| formula | symmetry | functional | result |
|---|---|---|---|
| AlPaVO6 | #149 | DFT-r2SCAN | average partial charge on aluminum by Bader partitioning 2.59 e; average partial charge on protactinium by Bader partitioning 3.08 e; average partial charge on vanadium by Bader partitioning 2.21 e; average partial charge on oxygen by Bader partitioning -1.31 e |
| Mn3Co | P4/mmm | DFT-r2SCAN | bulk modulus K 110 GPa |
| Sr2AuUS5 | Cmc21 | DFT-r2SCAN | N_4d(E_F) of Sr in states/(eV·Sr atom) 0.034; N_5d(E_F) of Au in states/(eV·Au atom) 0.38; N_6d(E_F) of U in states/(eV·U atom) 0.11; N_5f(E_F) of U in states/(eV·U atom) 1.57; N_3p(E_F) of S in states/(eV·S atom) 0.15 |
| Ba2SnSb2 | #36 | r²SCAN+rVV10 shifted to the HSE06 gap | calculated blueshift of the absorption onset from the bandgap 0.46 eV; absorption threshold for vertical transitions at α = 10 μm⁻¹ 1.62 eV; direct absorption coefficient at 589 nm 30 per μm; ideal PCE at 0.5 μm absorber thickness (direct transitions only) 7.2 % |
| RhPtCu3 | #12 | DFT-r2SCAN | saturation magnetization 0.044 T; spin polarization at the Fermi level -12 % |
| SrMgCo2F8 | #10 | r²SCAN+U | hull distance 79 meV/atom; crystallographic density D_x 4.05 g cm⁻³ |
| Pb2PuO5 | C2/m | DFT-r2SCAN | absolute local spin moment on Pu including SOC 1.68 μ_B |
| TaNbFe | #46 | DFT-r2SCAN | electric field gradient V_zz at Ta 13.7 ×10²¹ V/m²; electric field gradient asymmetry η at the tantalum nucleus 0.63; Ta quadrupolar coupling magnitude 1052 MHz; position of the highest-frequency peak in the tantalum NQR spectrum 216 MHz; electric field gradient V_zz at Nb 4.35 ×10²¹ V/m²; electric field gradient asymmetry η at the niobium nucleus 0.48 |